First-principles data

[r2SCAN+rVV10] PbSiO3 [Pmmn, No. 59], in the PbCO3 lattice: hole mass (harmonic mean over directions) = 1.078 m_e, median energy of the optical transitions = 7.901 eV
[DFT (r2SCAN)] CaMgPH [P63mc, No. 186]: hole mass (harmonic mean over directions) = 0.558 m_e
[DFT-LDA] PbGeGa2F10 [C2, No. 5] (remark: doubtful): hole mass (harmonic mean over directions) = 4.983 m_e
[DFT-LDA] Kr [Im-3m, No. 229] (remark: doubtful): hole mass (harmonic mean over directions) = 1.393 m_e